We ran r2SCAN+rVV10 on Bi$_5$ZnSr$_2$ [I4mm] and found that its reflectance (450 nm) is 63 %, its reflectance (550 nm) is 68 %, its reflectance (633 nm) is 72 % and its reflectance (650 nm) is 73 %.

When MgHfPt2 [Cmcm] is calculated with r2SCAN meta-GGA, the permittivity at 633 nm (ε1) is -9.8 and the permittivity at 633 nm (ε2) is 9.4.

When CrPbKCl$_6$ [P312] is calculated with r2SCAN+U+rVV10 shifted to the HSE06 gap, the refractive index at long wavelengths is 1.83, the electronic permittivity is 3.35, the refractive index at 589 nm is 1.88, the birefringence at long wavelengths is 0.070, the birefringence at 589 nm is 0.080 and the Abbe number is 23.

When V$_2$InO$_6$ [C2] is calculated with r2SCAN+U, the magnetisation is 0.12 T.

When rubidium hexachlorotechnetate(IV) (Rb$_2$TcCl$_6$) [Fm$\bar{3}$m] is calculated with r2SCAN+rVV10, the mean Bader charge (Rb) is 0.88 e, the mean Bader charge (Tc) is 1.72 e and the mean Bader charge (Cl) is -0.58 e.

We ran r2SCAN+rVV10 on AuMgCsS$_2$ [Cmme] and found that its distance to the next valence band is 0.47 eV.

When YBaTlBr$_6$ [P$\bar{3}$1c] is calculated with r2SCAN+rVV10, the energy above hull is 74 meV/atom, the cohesive energy is 3.94 eV/atom, the density is 4.35 g/cm³ and the formation energy with spin-orbit coupling is -1.934 eV/atom.

We ran r2SCAN meta-GGA on Y5Pt2In4 [Pbam] and found that its resistivity times mean free path along worst axis is 50.6 ×10⁻¹⁶ Ω m².

When Al$_2$MgSe$_4$ [R$\bar{3}$m] is calculated with r2SCAN+rVV10, the bulk modulus is 37 GPa.

When AgRb$_3$Cs$_4$Cl$_8$ [C2/m] is calculated with r2SCAN+rVV10, the electron density of states mass is 0.46 m_e, the effective density of conduction states at 300 K is 7.8e+18 per cm³, the distance to the next conduction band is 1.01 eV, the hole mass is 8.0 m_e, the hole density of states mass is 9.5 m_e and the effective density of valence states at 300 K is 7.3e+20 per cm³.

When GaBa$_4$I$_2$Br [P2/m] is calculated with r2SCAN+rVV10, the volume is 41.2 Å³/atom.

When CsAgFeF6 [Pnma] is calculated with r2SCAN+U, the distance to the next valence band of its spin is 0.00 eV.

We ran r2SCAN meta-GGA on TiNa$_8$As$_4$ [Fd$\bar{3}$m] and found that its mean electron mass is 6.80 m_e.

When ZrAgRbSeS$_2$ [P2$_1$/m] is calculated with r2SCAN+rVV10, the electron mass (along b) is 0.43 m_e, the electron mass (at 4° from the normal to the bc plane) is 1.5 m_e and the electron mass (at 4° from c) is 4.1 m_e.

When RbPaOCl4 [C2/m] is calculated with r2SCAN+rVV10 shifted to the HSE06 gap, the refractive index at long wavelengths is 1.80, the electronic permittivity is 3.24, the refractive index at 589 nm is 1.84, the birefringence at long wavelengths is 0.066, the birefringence at 589 nm is 0.078 and the Abbe number is 31.

We ran r2SCAN meta-GGA on AuSbS [P2$_1$3] and found that its states at the Fermi level is 0.62 per eV per atom.